DFT results

| Compound | Case | Functional | Highest stable charge [e] | Lowest stable charge [e] |
|---|---|---|---|---|
| anosovite-type N5Ta3 | W-for-Ta substitution (W_Ta), 8f Wyckoff site, 6 N neighbours, mean distance 2.09 Å | HSE06 | 1 | 0.00 |